First-principles data

HSE06 on r2SCAN geometries run on extra Rh atom in organosilicate glass (SiCOH) with CH2 as a quarter of its bridges, charge +2, Fermi level at mid-gap, mean over cells' lowest sites (remark: not checked against measurements; the glass is a bond-switching model) finished: insertion energy relative to an isolated Rh atom = 1.73 eV
DD-r2SCAN run on cubic Sc2O3 in Ia-3, Al on Sc's site next to Zr on Sc's site, in its lowest form at each charge (remark: the supercell may bias an open shell's anisotropy; not checked against measurements) finished: lowest (most negative or least positive) strain derivative of the formation energy among defect orientations, (001) biaxial tension, q = 0 = 62 meV/%, largest (most positive or least negative) strain derivative of the formation energy among defect orientations, (001) biaxial tension, q = 0 = 77 meV/%, strain sensitivity of the defect formation energy under [110] uniaxial tensile stress, signed minimum over orientations (q = 0) = 18 meV/%, maximum ∂E_form/∂ε over orientations, uniaxial tension along [110] with lateral relaxation, charge state 0 = 38 meV/%